Computed values

| Formula | Case | Functional | Remark | Charge state of lowest formation energy over the whole Si band gap [e] |
|---|---|---|---|---|
| regular Si-Si bond near the interface of SiO2 on Si(001) under 1.5% biaxial compression | depth 1.5 Å in Si (interface 1), 1 O + 3 Si coordination | HISS | one site in one model; shallow levels aren't counted; a lower state of another sort isn't counted | 0.00 |